Compound; Functional; Remark; Migration barrier of the pair of substitutional Cd and a vacancy on Cu sites [eV]
transgranular (lattice) diffusion of Cd in fcc Cu; RPBE; the same calculation in r2SCAN missed its lab check; 0.70